Simulation summary

Crystal; Space group; Case; Method; Remark; Result
BaYPt2P2; P-3m1; -; WC; -; mean density of states in a window of roughly ±0.2 eV centred on E_F 0.282 states/eV per atom
Nb2Ta2CN3(11-20) slab; P-3m1; 4.6 Å film; TASK; -; mean density of states in a window of roughly ±0.2 eV centred on E_F 0.409 states/eV per atom
Zn9Hf2Sc; -; (100) thin film, about 8 Å thick (on the ordered crystal's own axes), with Ag for the outermost Zn; DFT (PBEsol); -; mean density of states in a window of roughly ±0.2 eV centred on E_F 0.736 states/eV per atom
RhSn4; Ccce; -; mTASK; -; mean density of states in a window of roughly ±0.2 eV centred on E_F 0.301 states/eV per atom
Nb11Ta(001) slab; Immm; 9.8 Å film; vdW-DF2; -; mean density of states in a window of roughly ±0.2 eV centred on E_F 1.052 states/eV per atom
AgPt(110) slab; P4/nmm; 5.9 Å film; DFT (PBEsol); -; mean density of states in a window of roughly ±0.2 eV centred on E_F 0.891 states/eV per atom
Hf2NiP; P21/m; (010) surface, 3.6 Å film; DFT-LDA; -; mean density of states in a window of roughly ±0.2 eV centred on E_F 1.085 states/eV per atom
CuIr8(100) slab; I4/mmm; 8.1 Å film; r2SCAN+SOC; -; mean density of states in a window of roughly ±0.2 eV centred on E_F 1.189 states/eV per atom
VHfS2Se2; C2/m; 2D sheet, 1 layer; DFT (PBEsol); -; "mean density of states in a window of roughly ±0.2 eV centred on E_F 0.441 states/eV per atom; spin polarisation of the electronic states near the Fermi level 84.61 %; largest atomic spin magnetic moment 1.438 μ_B"
Au3Sc(100) slab; Pmmn; 9.6 Å film; TASK; -; mean density of states in a window of roughly ±0.2 eV centred on E_F 0.323 states/eV per atom
La6CN2; P-1; -; DFT (PBEsol); -; mean density of states in a window of roughly ±0.2 eV centred on E_F 0.861 states/eV per atom
AlGaIrCa; C2/m; -; HSE06 hybrid DFT; -; mean density of states in a window of roughly ±0.2 eV centred on E_F 0.385 states/eV per atom
Al3In2PdY3(10-10) slab; P-62m; 12.3 Å film; DFT (PBEsol); -; mean density of states in a window of roughly ±0.2 eV centred on E_F 0.636 states/eV per atom
Cu2NiO3; Pmmn; (100) surface, 7.9 Å film; DFT (PBEsol); "not the ground state; doubtful"; "mean density of states in a window of roughly ±0.2 eV centred on E_F 0.512 states/eV per atom; spin polarisation of the electronic states near the Fermi level 5.80 %; largest atomic spin magnetic moment 1.064 μ_B"
Au2InSb; P4/mmm; -; HISS; -; "mean density of states in a window of roughly ±0.2 eV centred on E_F 0.331 states/eV per atom; average Fermi velocity 12.39 10⁵ m/s"
ordered Mg0.75Zn0.25Au(110) slab; P4/mmm; 6.9 Å film; HSE06 hybrid DFT; -; mean density of states in a window of roughly ±0.2 eV centred on E_F 0.231 states/eV per atom
GaCoRhNb; F-43m; -; DFT (PBEsol); -; "mean density of states in a window of roughly ±0.2 eV centred on E_F 0.546 states/eV per atom; average Fermi velocity 2.006 10⁵ m/s; spin polarisation of the electronic states near the Fermi level 1.58 %; Voigt–Reuss–Hill shear modulus 56.73 GPa; E_VRH 156.4 GPa; elastic stiffness c11 244.6 GPa"
ordered CoGa0.5Al0.5(110) slab; Fm-3m; 10.0 Å film; DFT-LDA; -; mean density of states in a window of roughly ±0.2 eV centred on E_F 0.637 states/eV per atom
Zn2Pt3Ti2; R-3m; -; DFT-LDA; -; mean density of states in a window of roughly ±0.2 eV centred on E_F 0.590 states/eV per atom
PdRh3(100) slab; I4/mmm; 7.6 Å film; TASK; -; mean density of states in a window of roughly ±0.2 eV centred on E_F 1.717 states/eV per atom
Cu2RhSc3(10-10) slab; P-3m1; 11.8 Å film; HSE06 hybrid DFT; -; mean density of states in a window of roughly ±0.2 eV centred on E_F 0.532 states/eV per atom
Zr4C2TeSe; P-6m2; -; DFT (PBEsol); -; "mean density of states in a window of roughly ±0.2 eV centred on E_F 0.220 states/eV per atom; Voigt–Reuss–Hill shear modulus 106.6 GPa; E_VRH 260.7 GPa; elastic stiffness c11 273.2 GPa; elastic stiffness c12 83.29 GPa; elastic stiffness c13 102.1 GPa"
Nb2Cu; I4/mcm; (101) surface, 7.6 Å film; r2SCAN+SOC; -; mean density of states in a window of roughly ±0.2 eV centred on E_F 1.199 states/eV per atom
cobalt distannide(100) slab; I4/mcm; 6.3 Å film; HSE06 hybrid DFT; -; mean density of states in a window of roughly ±0.2 eV centred on E_F 0.522 states/eV per atom